With PBE+D3(BJ), we obtain for Li4ClI3 in #156 a heat of formation of -1.54 eV/atom.

Calculations on TaI4 in P4/mcc with GGA-PBE yield a heat of formation of -0.51 eV/atom.

With GGA-PBE, we obtain for a sheet of LaI2 a heat of formation of -1.60 eV/atom.

With GGA-PBEsol, we obtain for TiCoSi in #62 a heat of formation of -0.88 eV/atom.

With GGA-PBE, we obtain for LaBiAl2O6 in P4/nbm a heat of formation of -2.68 eV/atom.

Calculations on Al8P7N in R3m with MACE-MPA-0 (machine-learned potential) yield a heat of formation of -0.62 eV/atom.

With SevenNet-l3i5 (machine-learned potential), we obtain for antiperovskite tetracobalt nitride a heat of formation of 0.03 eV/atom.

Calculations on CaFeH3 in #221 with GGA-PBEsol yield a heat of formation of -0.40 eV/atom.

Calculations on MoVSe4 in #187 with rev-vdW-DF2 (remark: doubtful: it includes the strain energy of another functional's geometry) yield a heat of formation of -0.70 eV/atom.

With GGA-PBEsol, we obtain for CoCu4 in #166 a heat of formation of 0.06 eV/atom.

Calculations on Pd3Cu3Sn2 in #166 with GGA-PBE yield a heat of formation of -0.22 eV/atom.

Calculations on Ni4InGa in P-6m2 with MACE-MPA-0 (machine-learned potential) yield a heat of formation of -0.14 eV/atom.

With MACE-MPA-0 (machine-learned potential), we obtain for GeSiO4 in #46 a heat of formation of -2.35 eV/atom.

As measured, TiO (C2/m) has a formation enthalpy of -542.7 kJ/mol (monoclinic, 298 K). Calculations on alpha-titanium monoxide in #12 with RPBE (remark: doubtful: it includes the strain energy of another functional's geometry) yield a heat of formation of -2.30 eV/atom.

Calculations on HfZrN in #6 with PET-OMat-S (machine-learned potential) yield a heat of formation of -1.30 eV/atom.

With PW91, we obtain for HfSnS2Se2 in #5 (remark: doubtful: it includes the strain energy of another functional's geometry) a heat of formation of -0.70 eV/atom.

With vdW-DF-cx, we obtain for Pb2SbNbO6 in #25 (remark: doubtful: it includes the strain energy of another functional's geometry) a heat of formation of -1.75 eV/atom.

Calculations on Sc2TeSe in P3m1 with rev-vdW-DF2 yield a heat of formation of -1.27 eV/atom.

Calculations on HfNb7N8 in Pmmm with PET-OMAD-S (machine-learned potential) yield a heat of formation of -1.28 eV/atom.

With LDA, we obtain for WSTe in #160 (remark: doubtful: it includes the strain energy of another functional's geometry) a heat of formation of -0.51 eV/atom.

With PBE+U, we obtain for LiNiFeF6 in #150 a heat of formation of -2.68 eV/atom.

With SCAN, we obtain for InBNP in #156 a heat of formation of -0.25 eV/atom.

With GGA-PBEsol, we obtain for PbAl2HfO6 in R32 (remark: doubtful: it includes the strain energy of another functional's geometry) a heat of formation of -2.70 eV/atom.

Calculations on Cd2SnCuO4 in #25 with GGA-PBEsol (remark: doubtful: it includes the strain energy of another functional's geometry) yield a heat of formation of -0.90 eV/atom.